PBE+D3(BJ) predicts that SiS2 [P21/c] has an E − E(Ibam) of -9.74 meV atom⁻¹.